First-principles data

NbWB2 [Amm2] | MACE-MPA-0 (machine-learned potential) | formation energy per atom -0.61 eV atom⁻¹
TiRuSi [P-62m] | SCAN (remark: doubtful: it includes the strain energy of another functional's geometry) | formation energy per atom -0.92 eV atom⁻¹
RuPdSi [P4/nmm] | RPA@r2SCAN | formation energy per atom -0.26 eV atom⁻¹
CrMnO2F2 [Cmmm] | r2SCAN+rVV10 | formation energy per atom -2.57 eV atom⁻¹
Ba3SrMg4 [P4/mmm] | r²SCAN | formation energy per atom -0.05 eV atom⁻¹
Al4N2PSb [Cm] | PET-OMat-S (machine-learned potential) (remark: doubtful: it includes the strain energy of another functional's geometry) | formation energy per atom -0.11 eV atom⁻¹
Pt2Ag [I4/mmm] | vdW-DF-cx | formation energy per atom 0.03 eV atom⁻¹
RuPd3 [Pm-3m] | MACE-MPA-0 (machine-learned potential) | formation energy per atom 0.21 eV atom⁻¹